a-InGaZnO4 model prepared by cooling at 270 K/ps, O atom (neighbours Zn at 2.07 Å (which has 4 O), In at 2.12 Å (6 O), In at 2.15 Å (6 O), In at 2.17 Å (5 O)), sample 5, generated by quenching, no defect introduced
functional: r2SCAN ΔSCF
remark: not checked against measurements; a learned potential made the glass
core-electron binding energy shift ΔCEBE of O 1s from the O mean in the defect-free film: 0.02 eV